Computed values

compound, case, functional, remark, "adsorption energy for molecular (undissociated) adsorption, negative if favourable [eV]"
bare TiN(100), "bis(ethylcyclopentadienyl)ruthenium adsorbed on a full inhibitor layer of 1,2-ethanedithiol (bound by ethanedithiol → C2H5S2* + ½ H2; 3.4 per nm²), 1.78 nm² cell", r²SCAN+rVV10, not checked against measurements; the reference layer relaxed to a lower form, -0.87
amorphous HfO₂ film surface with an areal OH density of 6.7/nm², "(cyclopentadienyl)trimethoxohafnium adsorbed on a full inhibitor layer of acetylacetone (enol) (bound by Hacac + OH* → C5H7O2* + H2O; 3.3 per nm²), less one molecule per cell,, 1.19 nm² cell", ωB97M-V//r²SCAN+rVV10, not checked against measurements; one patch of a glass that a learned potential made, -1.01
bare Ru(0001), "tricarbonyl(trimethylenemethane)ruthenium adsorbed on a full inhibitor layer of butyltrihydroxysilane (bound by Si(nBu)(OH)3 → SiC4H11O3* + ½ H2; 5.1 per nm²), less one molecule per cell,, 1.57 nm² cell", optB88-vdW//r²SCAN+rVV10, not checked against measurements; the reference layer relaxed to a lower form, -0.70
amorphous SiO₂ film surface with an areal OH density of 4.1/nm², "(ethylcyclopentadienyl)(pyrrolyl)ruthenium adsorbed on a full inhibitor layer of (dimethylamino)trimethylsilane (bound by SiMe3(NMe2) + H* → SiC3H9* + C2H7N; 2.8 per nm²), less one molecule per cell,, 1.45 nm² cell", r²SCAN+rVV10, not checked against measurements; one patch of a glass that a learned potential made; the slab has a lower form, -0.74
Cu(111) (clean surface), "bis(cyclopentadienyl)dimethylhafnium adsorbed on a full inhibitor layer of acetylacetone (enol) (bound by Hacac → C5H7O2* + ½ H2; 2.7 per nm²), less one molecule per cell,, 1.48 nm² cell", r²SCAN+rVV10, not checked against measurements, -1.02
W(110) (clean surface), "H2 adsorbed on a full inhibitor layer of methanethiol (bound by MeSH → CH3S* + ½ H2; 8.1 per nm²), 1.48 nm² cell", rev-vdW-DF2//r²SCAN+rVV10, r2SCAN+rVV10 missed its lab check on layers' densities and losses, -0.06
a-Si₃N₄ with 4.3 NH₂/nm² and 4.3 NH/nm², "tricarbonyl(trimethylenemethane)ruthenium adsorbed on a full inhibitor layer of pinacolborane (bound by HBpin + H* → BC6H12O2* + H2; 1.7 per nm²), less one molecule per cell,, 1.16 nm² cell", rev-vdW-DF2//r²SCAN+rVV10, not checked against measurements; one patch of a glass that a learned potential made; the slab has a lower form, -0.67